1. Pd3Hg5Te [Pnma]: r2SCAN+rVV10 magnetic moment per atom 0.00 μ_B/atom
2. BaSn2O5 [No. 15]: r2SCAN magnetic moment per atom 0.00 μ_B/atom
3. MgCoPdO3 [No. 160]: r2SCAN+U magnetic moment per atom 0.00 μ_B/atom
4. Pb9TiO11 [No. 75]: r2SCAN+rVV10 magnetic moment per atom 0.00 μ_B/atom
5. FeAlTeO6 [P-421m]: r2SCAN magnetic moment per atom 0.00 μ_B/atom
6. NdNi2SbO6 [P212121]: r2SCAN+U+rVV10 (remark: 4f moments left out) magnetic moment per atom 0.00 μ_B/atom
7. LaZr2TiN5 [No. 62]: r2SCAN magnetic moment per atom 0.00 μ_B/atom
8. AlVO2(BO3) [No. 14]: r2SCAN+U (remark: the magnetic order is undecided) magnetic moment per atom 0.00 μ_B/atom
9. TiSnF6 [No. 148]: r2SCAN+U magnetic moment per atom 0.00 μ_B/atom
10. ordered Ta0.5Nb0.5C [No. 166]: r2SCAN magnetic moment per atom 0.00 μ_B/atom
11. AgZn3O4 [No. 131]: r2SCAN magnetic moment per atom 0.00 μ_B/atom
12. Ba3IrO5 [No. 71]: r2SCAN magnetic moment per atom 0.00 μ_B/atom
13. SrFeAsO [Imm2]: r2SCAN magnetic moment per atom 0.00 μ_B/atom
14. Pb6Se5 [No. 12]: r2SCAN+rVV10 magnetic moment per atom 0.00 μ_B/atom
15. Na2Cu3O4 [No. 12]: HSE06 magnetic moment per atom 0.00 μ_B/atom
16. BaLaNbO5 [No. 1]: r2SCAN magnetic moment per atom 0.00 μ_B/atom
17. CaCoCrVSe6 [No. 2]: r2SCAN (remark: the magnetic order is undecided) magnetic moment per atom 0.45 μ_B/atom
18. RbCeHgO3 [C2/m]: r2SCAN magnetic moment per atom 0.00 μ_B/atom
19. BaSb2Te4 [No. 166]: HSEsol magnetic moment per atom 0.00 μ_B/atom
20. Sb2SiTe5 [No. 166]: r2SCAN+rVV10 magnetic moment per atom 0.00 μ_B/atom
21. antimony tetroxide (SbO2) [No. 160]: r2SCAN magnetic moment per atom 0.00 μ_B/atom
22. Cs3SiSe3 [No. 12]: r2SCAN magnetic moment per atom 0.00 μ_B/atom
23. BiGa3O6 [No. 33]: r2SCAN+rVV10 magnetic moment per atom 0.00 μ_B/atom
24. FeIn2Si [No. 4]: r2SCAN magnetic moment per atom 0.00 μ_B/atom
25. CuZnGaS3 [No. 24]: r2SCAN magnetic moment per atom 0.00 μ_B/atom
26. Ag2GaAlO4 [No. 58]: r2SCAN magnetic moment per atom 0.00 μ_B/atom
27. ordered In0.5Ga0.5O [No. 166]: r2SCAN magnetic moment per atom 0.00 μ_B/atom
28. CuVO3 [No. 161]: r2SCAN+U+rVV10 magnetic moment per atom 0.00 μ_B/atom
29. NbFeB2 [No. 62]: r2SCAN magnetic moment per atom 0.00 μ_B/atom
30. CuNiGaS3 [No. 20]: r2SCAN magnetic moment per atom 0.00 μ_B/atom
31. CrTiF8 [P-1]: r2SCAN+U+rVV10 (remark: the magnetic order is undecided) magnetic moment per atom 0.07 μ_B/atom
32. MgZrSe3 [Fddd]: r2SCAN+rVV10 magnetic moment per atom 0.00 μ_B/atom